## wurtzite GaN (P63mc), Cd on Ga's site next to Fe on Ga's site, charge 0, spin 2, about C1 symmetry, nucleus: Ga with 4 N at 1.93 to 1.98 Å, 3.18 Å from the atom with the most spin
HSE results
remark: the isotropic part lacks core polarization
A_iso(⁶⁹Ga): 12.5 MHz
dipolar hyperfine coupling T(⁶⁹Ga) (A∥ = A_iso + 2T): 1.46 MHz